Calculations on the reactant complex of the gas-phase protolysis TaH3F2 + H2 → TaH4F + HF (singlet) with ωB97X-D3(BJ) yield a length of the Ta–F bond that is cleaved in the reaction of 1.86 Å, a bond order (Mayer) of the Ta–F bond broken on going from reactants to products of 1.06, a scissile H–H bond distance of 0.77 Å, a Mayer BO for the H-H bond that undergoes cleavage of 0.88, a Ta–H distance (bond formed in the reaction) of 2.43 Å and a tantalum-hydrogen bond order from Mayer analysis for the bond that the reaction forms of 0.10.